First-principles data

At the r²SCAN+rVV10 level, the 119Sn Mössbauer spectrum of Sn3As2Te6 (R-3m) shows a mean isomer shift against CaSnO3 or SnO2 of 3.38 mm/s.
At the r²SCAN level, the 119Sn Mössbauer spectrum of Sc4Ti2Sn3C3 (C2/c) shows a mean isomer shift against CaSnO3 or SnO2 of 2.16 mm/s.
At the r²SCAN level, the 119Sn Mössbauer spectrum of Ba2Pt4CuSn3 (P-4m2) shows a mean isomer shift against CaSnO3 or SnO2 of 1.79 mm/s.
According to r²SCAN, the 119Sn Mössbauer spectrum of Gd5Sn3O (I4/mcm) has a mean isomer shift against CaSnO3 or SnO2 of 1.80 mm/s.
According to r²SCAN, the 119Sn Mössbauer spectrum of LaCo4Sn6 (I-42m) has a mean isomer shift against CaSnO3 or SnO2 of 1.90 mm/s.
According to r²SCAN, the 119Sn Mössbauer spectrum of Ca2Pd4ZnSn3 (P-4m2) has a mean isomer shift against CaSnO3 or SnO2 of 1.77 mm/s.
At the r²SCAN+rVV10 level, the 119Sn Mössbauer spectrum of TiSn6F16 (C2/c) shows a mean isomer shift against CaSnO3 or SnO2 of 3.70 mm/s.
According to r²SCAN, the 119Sn Mössbauer spectrum of Sr2Au2Sn3 (Cmcm) has a mean isomer shift against CaSnO3 or SnO2 of 1.99 mm/s.
According to r²SCAN, the 119Sn Mössbauer spectrum of TiRhSn (Cm) has a mean isomer shift against CaSnO3 or SnO2 of 1.61 mm/s.
According to r²SCAN+rVV10, the 119Sn Mössbauer spectrum of AuSn3Te4 (R3m) has a mean isomer shift against CaSnO3 or SnO2 of 3.24 mm/s.
According to r²SCAN, the 119Sn Mössbauer spectrum of Mg3In2Sn4 (C2/m) has a mean isomer shift against CaSnO3 or SnO2 of 2.61 mm/s.
At the r²SCAN level, the 119Sn Mössbauer spectrum of Ba2MgIn4Sn3 (P-4m2) shows a mean isomer shift against CaSnO3 or SnO2 of 2.14 mm/s.